Relaxed structures from a DFT study of Co(CO)3(NO) adsorbed on Co/Si-terminated CoSi(100) precovered with 3.4 CO per nm²

They can include metastable forms and reference structures, such as a clean host or a free molecule. Learned potentials proposed many of the starting structures, and made any amorphous part.

A slab (C7Co49NO8Si48), relaxed in rev-vdW-DF2 with the first 48 atoms held:
113
Lattice="12.4992 0 0 -3.1248 9.3744 0 0 0 30" pbc="T T F"
Co 0 2.219 6
Co 6.25 2.219 6
Co 3.125 5.344 6
Co 9.374 5.344 6
Co 0 8.469 6
Co 6.25 8.469 6
Si 0.983 0 6.055
Si 7.232 0 6.055
Si 4.107 3.125 6.055
Si 10.357 3.125 6.055
Si 0.983 6.25 6.055
Si 7.232 6.25 6.055
Si 4.687 0.58 6.874
Si 10.937 0.58 6.874
Co 2.468 1.562 6.929
Co 8.718 1.562 6.929
Si 1.562 3.704 6.874
Si 7.812 3.704 6.874
Co -0.657 4.687 6.929
Co 5.593 4.687 6.929
Si -1.562 6.829 6.874
Si 4.687 6.829 6.874
Co 2.468 7.812 6.929
Co 8.718 7.812 6.929
Co 4.687 2.468 8.21
Co 10.937 2.468 8.21
Co 1.562 5.593 8.21
Co 7.812 5.593 8.21
Co -1.562 8.718 8.21
Co 4.687 8.718 8.21
Si 0.58 1.562 8.264
Si 6.829 1.562 8.264
Si 3.704 4.687 8.264
Si 9.954 4.687 8.264
Si 0.58 7.812 8.264
Si 6.829 7.812 8.264
Co 5.344 0 9.139
Co 11.594 0 9.139
Si 3.125 0.983 9.084
Si 9.374 0.983 9.084
Co 2.219 3.125 9.139
Co 8.469 3.125 9.139
Si 0 4.107 9.084
Si 6.25 4.107 9.084
Co -0.906 6.25 9.139
Co 5.344 6.25 9.139
Si 3.125 7.232 9.084
Si 9.374 7.232 9.084
Co 0.013 2.225 10.43
Co 6.261 2.226 10.425
Co 3.135 5.346 10.424
Co 9.389 5.335 10.414
Co 0.01 8.461 10.418
Co 6.268 8.478 10.427
Si 7.237 0.013 10.491
Si 4.111 3.127 10.497
Si 10.361 3.132 10.501
Si 0.983 6.252 10.499
Si 7.237 6.251 10.484
Si -2.14 9.369 10.488
Si 4.699 0.569 11.302
Si 10.95 0.564 11.306
Co 2.484 1.529 11.301
Si 1.574 3.687 11.304
Si 7.831 3.694 11.296
Co 5.587 4.697 11.347
Si -1.554 6.817 11.303
Si 4.703 6.822 11.291
Co 2.46 7.818 11.34
Co 8.734 7.782 11.296
Co 8.712 1.566 11.36
Co -0.655 4.692 11.358
Co 4.732 2.451 12.623
Co 10.975 2.468 12.609
Co 1.617 5.59 12.617
Co 7.862 5.577 12.594
Co -1.521 8.709 12.61
Co 4.727 8.695 12.591
Si 0.603 1.526 12.86
Si 6.852 1.487 12.871
Si 3.734 4.632 12.876
Si 9.974 4.633 12.887
Si 0.592 7.761 12.867
Si 6.858 7.767 12.857
Si 3.188 0.919 13.433
Co 2.211 3.047 13.415
Si 6.328 4.02 13.429
Si 3.212 7.141 13.427
Si 9.433 7.179 13.436
Co 8.455 9.3 13.423
Si 9.476 0.891 13.471
Si 0.103 4.022 13.475
Co 8.472 3.007 13.57
Co -0.89 6.133 13.559
Co 5.377 6.132 13.559
Co 2.243 9.232 13.569
C 8.53 3.096 15.32
C -0.786 6.3 15.303
C 5.496 6.28 15.302
C 2.316 9.368 15.317
O 5.584 6.397 16.448
O -0.703 6.453 16.445
O 5.501 0.102 16.465
O 8.553 3.167 16.474
O -0.643 3.233 17.122
C 11.443 3.088 18.188
O 8.049 2.013 19.709
N 9.16 2.338 19.775
Co 10.738 2.826 19.813
C 11.925 1.717 20.585
C -1.446 4.375 20.669
O 0.169 0.989 21.072
O -1.282 5.367 21.224

A slab (C4Co48O4Si48), relaxed in rev-vdW-DF2 with the first 48 atoms held:
104
Lattice="12.4992 0 0 -3.1248 9.3744 0 0 0 27.5" pbc="T T F"
Co 0 2.219 6
Co 6.25 2.219 6
Co 3.125 5.344 6
Co 9.374 5.344 6
Co 0 8.469 6
Co 6.25 8.469 6
Si 0.983 0 6.055
Si 7.232 0 6.055
Si 4.107 3.125 6.055
Si 10.357 3.125 6.055
Si 0.983 6.25 6.055
Si 7.232 6.25 6.055
Si 4.687 0.58 6.874
Si 10.937 0.58 6.874
Co 2.468 1.562 6.929
Co 8.718 1.562 6.929
Si 1.562 3.704 6.874
Si 7.812 3.704 6.874
Co -0.657 4.687 6.929
Co 5.593 4.687 6.929
Si -1.562 6.829 6.874
Si 4.687 6.829 6.874
Co 2.468 7.812 6.929
Co 8.718 7.812 6.929
Co 4.687 2.468 8.21
Co 10.937 2.468 8.21
Co 1.562 5.593 8.21
Co 7.812 5.593 8.21
Co -1.562 8.718 8.21
Co 4.687 8.718 8.21
Si 0.58 1.562 8.264
Si 6.829 1.562 8.264
Si 3.704 4.687 8.264
Si 9.954 4.687 8.264
Si 0.58 7.812 8.264
Si 6.829 7.812 8.264
Co 5.344 0 9.138
Co 11.594 0 9.138
Si 3.125 0.983 9.084
Si 9.374 0.983 9.084
Co 2.219 3.125 9.138
Co 8.469 3.125 9.138
Si 0 4.107 9.084
Si 6.25 4.107 9.084
Co -0.906 6.25 9.138
Co 5.344 6.25 9.138
Si 3.125 7.232 9.084
Si 9.374 7.232 9.084
Co 0.015 2.211 10.42
Co 6.257 2.226 10.423
Co 3.133 5.349 10.427
Co 9.392 5.353 10.425
Co 0.01 8.457 10.419
Co 6.265 8.473 10.419
Si 7.235 0.009 10.488
Si 4.108 3.127 10.497
Si 10.361 3.131 10.484
Si 0.984 6.247 10.504
Si 7.24 6.261 10.491
Si -2.141 9.37 10.495
Si 4.695 0.569 11.303
Si 10.953 0.568 11.293
Co 2.484 1.533 11.299
Co 8.704 1.571 11.338
Si 1.566 3.687 11.305
Si 7.828 3.696 11.294
Co -0.635 4.652 11.31
Co 5.581 4.694 11.348
Si -1.547 6.811 11.304
Si 4.705 6.82 11.292
Co 2.465 7.818 11.346
Co 8.721 7.815 11.359
Co 10.967 2.448 12.581
Co 4.731 2.451 12.621
Co 1.614 5.597 12.633
Co 7.849 5.568 12.591
Co -1.509 8.724 12.615
Co 4.738 8.696 12.595
Si 0.592 1.53 12.861
Si 6.85 1.493 12.863
Si 3.731 4.629 12.879
Si 9.982 4.633 12.864
Si 6.856 7.742 12.864
Si 0.6 7.774 12.879
Si 3.185 0.933 13.441
Si 9.449 0.891 13.422
Co 2.196 3.051 13.417
Si 6.331 4.011 13.431
Co -0.925 6.176 13.408
Si 3.216 7.142 13.434
Si 0.082 4.041 13.468
Si 9.477 7.143 13.47
Co 8.489 2.997 13.561
Co 5.377 6.122 13.568
Co 2.256 9.238 13.565
Co 8.476 9.264 13.552
C 11.725 0.022 15.299
C 8.616 3.144 15.305
C 5.471 6.261 15.314
C 2.312 9.367 15.313
O 11.808 0.129 16.445
O 5.485 0.097 16.462
O 8.705 3.256 16.451
O 5.547 6.379 16.46
